Simulation summary

Task: estimate the r2SCAN+rVV10 result for Er₆CoBr₁₀ (erbium cobalt bromide) (No. 2).
Answer: electrons per atom (filled shells, Er 5d) 1.9, band centre from the valence band top (filled shells, Er 5d) -3.11 eV, electrons per atom (filled shells, Co 3d) 7.8, band centre from the valence band top (filled shells, Co 3d) -1.93 eV, electrons per atom (filled shells, Br 4p) 5.3 and band centre from the valence band top (filled shells, Br 4p) -5.00 eV

Q: What does r2SCAN+rVV10 give for La₄Sb₂AsN₂ (No. 12)?
A: The electrons per atom (filled shells, N 2p) is 3.8 and the band centre from the Fermi level (filled shells, N 2p) is -1.80 eV.

Task: estimate the DFT-r2SCAN result for K₃BaCu₇S₆ (potassium barium copper sulfide) (No. 12).
Answer: electrons per atom (filled shells, K 3p) 6.0, band centre from the valence band top (filled shells, K 3p) -14.46 eV, electrons per atom (filled shells, Ba 5p) 6.0, band centre from the valence band top (filled shells, Ba 5p) -13.19 eV, electrons per atom (filled shells, Cu 3d) 9.7 and band centre from the valence band top (filled shells, Cu 3d) -2.46 eV

Q: What does DFT-r2SCAN give for the Co-Ir compound CoIr₃ (No. 12)?
A: The electrons per atom (filled shells, Co 3d) is 7.7, the band centre from the Fermi level (filled shells, Co 3d) is -2.64 eV, the electrons per atom (filled shells, Ir 5d) is 7.9 and the band centre from the Fermi level (filled shells, Ir 5d) is -3.85 eV.

Q: What does r2SCAN+rVV10 give for C₁₀H₁₆Cu₃N₁₀Zn (No. 2)?
A: The electrons per atom (filled shells, N 2p) is 3.9, the band centre from the valence band top (filled shells, N 2p) is -5.26 eV, the electrons per atom (filled shells, H 1s) is 0.6 and the band centre from the valence band top (filled shells, H 1s) is -6.72 eV.

Q: What does DFT-r2SCAN give for the Hf-Ti-Rh compound Hf₂TiRh₉ (No. 123)?
A: The electrons per atom (filled shells, Hf 5d) is 2.9, the band centre from the Fermi level (filled shells, Hf 5d) is -2.94 eV, the electrons per atom (filled shells, Ti 3d) is 2.7, the band centre from the Fermi level (filled shells, Ti 3d) is -2.33 eV, the electrons per atom (filled shells, Rh 4d) is 8.2 and the band centre from the Fermi level (filled shells, Rh 4d) is -2.70 eV.

Q: What does r2SCAN+rVV10 give for C₄H₂₀MnN₄Te₂ (No. 15)?
A: The electrons per atom (filled shells, C 2p) is 3.1, the band centre from the valence band top (filled shells, C 2p) is -6.96 eV, the electrons per atom (filled shells, Te 5s) is 1.9, the band centre from the valence band top (filled shells, Te 5s) is -10.61 eV, the electrons per atom (filled shells, Te 5p) is 4.7 and the band centre from the valence band top (filled shells, Te 5p) is -1.95 eV.

Q: What does DFT-r2SCAN give for HfZrInC (hafnium zirconium indium carbide) (No. 160)?
A: The electrons per atom (filled shells, Hf 5d) is 2.9, the electrons per atom (filled shells, Zr 4d) is 2.9, the band centre from the Fermi level (filled shells, Zr 4d) is -2.37 eV, the electrons per atom (filled shells, In 5s) is 1.2, the band centre from the Fermi level (filled shells, In 5s) is -5.29 eV and the electrons per atom (filled shells, In 5p) is 2.2.

Q: What does DFT-r2SCAN give for the Ta-Ru-Rh-Pd compound TaRuRhPd (No. 47)?
A: The electrons per atom (filled shells, Ta 5d) is 3.7, the band centre from the Fermi level (filled shells, Ta 5d) is -3.22 eV, the electrons per atom (filled shells, Ru 4d) is 7.3, the band centre from the Fermi level (filled shells, Ru 4d) is -2.53 eV, the electrons per atom (filled shells, Rh 4d) is 8.2 and the band centre from the Fermi level (filled shells, Rh 4d) is -3.03 eV.

Task: estimate the DFT-r2SCAN result for KCuPaS₃ (potassium copper protactinium sulfide) (No. 63).
Answer: electrons per atom (filled shells, K 3p) 6.0, band centre from the valence band top (filled shells, K 3p) -14.93 eV, electrons per atom (filled shells, Cu 3d) 9.7, band centre from the valence band top (filled shells, Cu 3d) -3.05 eV, electrons per atom (filled shells, Pa 6d) 2.5 and electrons per atom (filled shells, Pa 5f) 1.9

Q: What does r2SCAN+U give for SnVO(PO₄) (No. 2)?
A: The electrons per atom (filled shells, P 3p) is 1.0, the band centre from the valence band top (filled shells, P 3p) is -7.34 eV, the electrons per atom (filled shells, O 2p) is 5.0 and the band centre from the valence band top (filled shells, O 2p) is -4.99 eV.

Task: estimate the DFT-r2SCAN result for the Ba-Au-In compound BaAu₅In₂ (No. 71).
Answer: electrons per atom (filled shells, In 5p) 2.3 and band centre from the Fermi level (filled shells, In 5p) -3.15 eV

Q: What does DFT-r2SCAN give for the La-Ni-Rh-Ga compound LaNi₂RhGa₄ (No. 166)?
A: The electrons per atom (filled shells, Rh 4d) is 8.4, the band centre from the Fermi level (filled shells, Rh 4d) is -3.08 eV, the electrons per atom (filled shells, Ga 4s) is 1.1, the band centre from the Fermi level (filled shells, Ga 4s) is -6.91 eV, the electrons per atom (filled shells, Ga 4p) is 2.2 and the band centre from the Fermi level (filled shells, Ga 4p) is -3.58 eV.

Task: estimate the DFT-r2SCAN result for ordered Hf₀.₅Zr₀.₅NbGe (No. 107).
Answer: electrons per atom (filled shells, Ge 4s) 1.3, band centre from the Fermi level (filled shells, Ge 4s) -9.18 eV, electrons per atom (filled shells, Ge 4p) 3.0 and band centre from the Fermi level (filled shells, Ge 4p) -3.06 eV

Q: What does DFT-r2SCAN give for LaPd₆Ge₄ (lanthanum palladium germanide) (No. 187)?
A: The electrons per atom (filled shells, La 5d) is 2.2, the band centre from the Fermi level (filled shells, La 5d) is -2.93 eV, the electrons per atom (filled shells, La 4f) is 0.2, the band centre from the Fermi level (filled shells, La 4f) is -2.43 eV, the electrons per atom (filled shells, Pd 4d) is 9.3 and the band centre from the Fermi level (filled shells, Pd 4d) is -3.69 eV.

Task: estimate the r2SCAN+rVV10 result for Ba₂RhInN (barium rhodium indium nitride) (No. 123).
Answer: electrons per atom (filled shells, In 5p) 2.4, band centre from the Fermi level (filled shells, In 5p) -1.03 eV, electrons per atom (filled shells, N 2p) 4.2 and band centre from the Fermi level (filled shells, N 2p) -4.00 eV

Task: estimate the DFT-r2SCAN result for Ba8RhAg6 (R-3).
Answer: electrons per atom (filled shells, Ba 5p) 6.0, band centre from the Fermi level (filled shells, Ba 5p) -14.30 eV, electrons per atom (filled shells, Rh 4d) 9.1, band centre from the Fermi level (filled shells, Rh 4d) -1.76 eV, electrons per atom (filled shells, Ag 4d) 9.9 and band centre from the Fermi level (filled shells, Ag 4d) -4.92 eV

Task: estimate the DFT-r2SCAN result for SrZn₂GaSi (strontium zinc gallium silicide) (No. 44).
Answer: electrons per atom (filled shells, Zn 3d) 10, band centre from the Fermi level (filled shells, Zn 3d) -7.67 eV, electrons per atom (filled shells, Ga 4s) 1.4, band centre from the Fermi level (filled shells, Ga 4s) -6.58 eV, electrons per atom (filled shells, Ga 4p) 2.8 and band centre from the Fermi level (filled shells, Ga 4p) -3.48 eV

Task: estimate the r2SCAN+U result for CuNpF₆ (copper neptunium fluoride) (No. 2).
Answer: electrons per atom (filled shells, F 2p) 5.5 and band centre from the valence band top (filled shells, F 2p) -4.27 eV

Task: estimate the r2SCAN+rVV10 result for WMo2Te4Se2 (P-6m2).
Answer: electrons per atom (filled shells, Te 5p) 4.1, band centre from the valence band top (filled shells, Te 5p) -3.04 eV, electrons per atom (filled shells, Se 4p) 4.3 and band centre from the valence band top (filled shells, Se 4p) -3.86 eV

Q: What does DFT-r2SCAN give for the Sc-Mg-In compound Sc₃Mg₃In₂ (No. 47)?
A: The electrons per atom (filled shells, Sc 3d) is 2.0, the band centre from the Fermi level (filled shells, Sc 3d) is -1.17 eV, the electrons per atom (filled shells, In 5s) is 1.4, the band centre from the Fermi level (filled shells, In 5s) is -5.74 eV, the electrons per atom (filled shells, In 5p) is 3.2 and the band centre from the Fermi level (filled shells, In 5p) is -2.09 eV.

Task: estimate the DFT-r2SCAN result for Ag₃S₂Br₂ (No. 12).
Answer: electrons per atom (filled shells, Ag 4d) 9.8, band centre from the Fermi level (filled shells, Ag 4d) -3.47 eV, electrons per atom (filled shells, S 3p) 4.4, band centre from the Fermi level (filled shells, S 3p) -4.15 eV, electrons per atom (filled shells, Br 4p) 5.6 and band centre from the Fermi level (filled shells, Br 4p) -3.16 eV

Q: What does DFT-r2SCAN give for PbFCl-type EuOCl (No. 129)?
A: The electrons per atom (filled shells, Cl 3p) is 5.4 and the band centre from the Fermi level (filled shells, Cl 3p) is -2.50 eV.

Task: estimate the DFT-r2SCAN result for the La-Zn-Al compound LaZn₂Al₃ (No. 191).
Answer: electrons per atom (filled shells, Al 3p) 2.5 and band centre from the Fermi level (filled shells, Al 3p) -3.59 eV

Task: estimate the r2SCAN+U result for GaTaVO6 (P42nm).
Answer: electrons per atom (filled shells, Ga 4s) 0.5, band centre from the valence band top (filled shells, Ga 4s) -6.71 eV, electrons per atom (filled shells, Ga 4p) 0.7, band centre from the valence band top (filled shells, Ga 4p) -4.85 eV, electrons per atom (filled shells, Ta 5d) 2.2 and band centre from the valence band top (filled shells, Ta 5d) -4.59 eV

Q: What does DFT-r2SCAN give for the Eu-Zn-Sn compound EuZn₂Sn₂ (No. 11)?
A: The electrons per atom (filled shells, Eu 5d) is 1.8, the band centre from the Fermi level (filled shells, Eu 5d) is -3.39 eV, the electrons per atom (filled shells, Eu 4f) is 6.9, the band centre from the Fermi level (filled shells, Eu 4f) is -0.51 eV, the electrons per atom (filled shells, Zn 3d) is 10 and the band centre from the Fermi level (filled shells, Zn 3d) is -8.00 eV.

Q: What does DFT-r2SCAN give for the Ce-Ni-Al compound CeNiAl₄ (No. 63)?
A: The electrons per atom (filled shells, Ce 5d) is 2.7, the band centre from the Fermi level (filled shells, Ce 5d) is -2.54 eV, the electrons per atom (filled shells, Ce 4f) is 1.1, the band centre from the Fermi level (filled shells, Ce 4f) is -0.43 eV, the electrons per atom (filled shells, Ni 3d) is 8.9 and the band centre from the Fermi level (filled shells, Ni 3d) is -2.57 eV.

Task: estimate the DFT-r2SCAN result for Y₂NiRhB₂N₂ (No. 115).
Answer: electrons per atom (filled shells, Y 4d) 1.6, band centre from the Fermi level (filled shells, Y 4d) -4.09 eV, electrons per atom (filled shells, Ni 3d) 8.8, band centre from the Fermi level (filled shells, Ni 3d) -2.53 eV, electrons per atom (filled shells, Rh 4d) 8.2 and band centre from the Fermi level (filled shells, Rh 4d) -3.80 eV

Q: What does DFT-r2SCAN give for HfPt₇Ge₂ (hafnium platinum germanide) (No. 139)?
A: The electrons per atom (filled shells, Hf 5d) is 2.9, the band centre from the Fermi level (filled shells, Hf 5d) is -4.04 eV, the electrons per atom (filled shells, Pt 5d) is 9.0, the band centre from the Fermi level (filled shells, Pt 5d) is -3.80 eV, the electrons per atom (filled shells, Ge 4s) is 1.4 and the band centre from the Fermi level (filled shells, Ge 4s) is -10.18 eV.

Q: What does r2SCAN+rVV10 give for the Sr-Pt-Bi compound SrPtBi₃ (No. 31)?
A: The electrons per atom (filled shells, Pt 5d) is 9.1, the band centre from the Fermi level (filled shells, Pt 5d) is -3.52 eV, the electrons per atom (filled shells, Bi 6s) is 1.9, the band centre from the Fermi level (filled shells, Bi 6s) is -11.17 eV, the electrons per atom (filled shells, Bi 6p) is 3.5 and the band centre from the Fermi level (filled shells, Bi 6p) is -3.02 eV.

Task: estimate the DFT-r2SCAN result for RhGe₄P₄ (No. 1).
Answer: electrons per atom (filled shells, Rh 4d) 8.3, band centre from the Fermi level (filled shells, Rh 4d) -3.88 eV, electrons per atom (filled shells, Ge 4s) 1.4, band centre from the Fermi level (filled shells, Ge 4s) -9.84 eV, electrons per atom (filled shells, Ge 4p) 2.5 and band centre from the Fermi level (filled shells, Ge 4p) -5.52 eV

Task: estimate the r2SCAN+rVV10 result for KNa₂IrCl₆ (potassium sodium iridium chloride) (No. 146).
Answer: electrons per atom (filled shells, K 3p) 6.0, band centre from the valence band top (filled shells, K 3p) -12.71 eV, electrons per atom (filled shells, Ir 5d) 7.4, band centre from the valence band top (filled shells, Ir 5d) -2.05 eV, electrons per atom (filled shells, Cl 3p) 5.5 and band centre from the valence band top (filled shells, Cl 3p) -2.92 eV